am-InGaZnO4, O atom (bonded to 1 In, 1 Ga and 1 Zn; 4.00 Å from the defect) at an O vacancy holding two H (charge 0; as one H on metal and a hydroxyl; the missing O was bonded to 3 In; nearest metals In at 2.0 Å, In at 2.1 Å, In at 2.3 Å, Zn at 3.0 Å and Zn at 3.2 Å) | DFT-r2SCAN (remark: such values missed their lab check; a learned potential made the glass; it may ionize in a larger cell; includes a lasting rearrangement of the glass) | quadrupole coupling C_Q of ¹⁷O: 3.62 MHz | field-gradient asymmetry η: 0.74